Simulation summary

## TeSe (P1, triclinic)
an independent-particle absorption spectrum (r2SCAN, shifted to G0W0's gap) results
abs. coeff. (1064 nm): 1.77 per μm
birefringence Δn at 1064 nm: 0.976
RI at 1064 nm: 4.74
computed absorption onset relative to the band gap: 0.09 eV
experiment: TeSe (phase not stated): refractive index = 2.8 (film, at 550 nm)